{"compound": "Al4AsPS3", "space_group": "P-6m2", "method": "PBE+D3", "cell volume per atom [A^3/atom]": 19.2}
{"compound": "ZnMgSSe", "space_group": "P3m1", "system": "(11-20) surface plane, 8.1 Å film", "method": "LDA", "remark": "doubtful: it includes the strain energy of another functional's geometry", "surface energy [J/m^2]": 0.45}